Computed values

| crystal | symmetry | system | method | remark | result |
|---|---|---|---|---|---|
| VCsSe2 | #15 | (001) slab, t_film = 10.6 Å | r2SCAN+rVV10 | - | largest spin moment on one atom 1.941 μB |
| SnNiSc | #216 | (110) slab, t_film = 6.5 Å | PBEsol | - | density of states within about 0.2 eV of the Fermi level 0.979 states/eV per atom |
| Ag4Au | - | (10-11)-oriented film, thickness ≈ 10 Å, indexed as {733} in the underlying cubic cell, In substituted for the outermost Ag | WC | - | density of states within about 0.2 eV of the Fermi level 0.321 states/eV per atom |
| MgTiPt6 | P4/mmm | Nb substituting for Ti, 1 in 4 | PBEsol | - | substitution energy 0.66 eV |
| Co2AuTe4 | I41/amd | Ni substituting for Co, 1 in 8 | r2SCAN | - | density of states within about 0.4 eV of the Fermi level 0.355 states/eV per atom |
| zinc-blende CdS | F-43m | Pd substituting for Cd, 1 in 16 | rVV10 | - | net spin moment of the cell 1.998 μB; largest spin moment on one atom 0.867 μB |
| CoSr3C3P3 | #176 | - | GW (G₀W₀@PBEsol) | - | calculated band gap 0.81 eV |
| W7Ta | #123 | niobium-for-tantalum substitution, 1 out of 4 | r2SCAN | - | lattice constant a 4.500 Å; lattice constant c 6.366 Å; mean distance from the doped site to its 8 nearest neighbours 2.762 Å; change in volume per atom 0.012 % |
| GaAuCa2 | #38 | - | LDA | - | density of states within about 0.2 eV of the Fermi level 0.794 states/eV per atom; mean Fermi velocity 4.260 10⁵ m/s |
| fcc Pt | - | silicon on a lattice site, 1 out of 27 | r2SCAN+SOC | - | density of states within about 0.4 eV of the Fermi level 1.186 states/eV per atom |
| SnCu4Sr2Ge3 | #115 | neutral strontium vacancy, relative to the pure elements, supercell of 30 atoms | HSE06 | doubtful: it includes the strain energy of another functional's geometry | formation energy 3.73 eV |
| Mo4W2Nb | #69 | (100) slab, t_film = 6.3 Å | PBEsol | - | work function 4.06 eV |
| Al3AgSc4 | #47 | - | mBEEF | - | density of states within about 0.4 eV of the Fermi level 0.600 states/eV per atom |
| Cr2TiTe2S4 | #8 | - | rVV10 | - | density 4.417 g/cm³; mean distance to the nearest neighbour 2.437 Å; lattice constant a 13.67 Å; lattice constant b 3.424 Å; lattice constant c 9.379 Å; β of the conventional cell 113.5 ° |
| γ2-Al8Mn5 | - | rhenium-for-manganese substitution (next to 6 Al and 6 Mn), 1 out of 10 | PBEsol+DMFT | - | largest lasting moment of a d shell in the paramagnet 2.289 μB; largest instantaneous moment of a d shell 2.853 μB |
| MoTaN | #129 | arsenic-for-nitrogen substitution, doped with 12.5% arsenic | r2SCAN | - | density of states within about 0.4 eV of the Fermi level 0.249 states/eV per atom |